First-principles data

1. Si_2Ge≡Ge• dangling bond with added O, near the SiO$_{2}$/relaxed Si$_{0.5}$Ge$_{0.5}$(001) interface, 0.9 angstroms inside the Si$_{0.5}$Ge$_{0.5}$ from interface 1: HISS (remark: one site in one model; a lower structure may be missing; the passivant also bonds to other atoms; its rebonding leaves an atom further out short of a bond; the same calculation in HSE06 missed its lab check) +1/0 trap level above the Si$_{0.5}$Ge$_{0.5}$ valence band edge 0.15 eV, 0/-1 trap level above the Si$_{0.5}$Ge$_{0.5}$ valence band edge 1.07 eV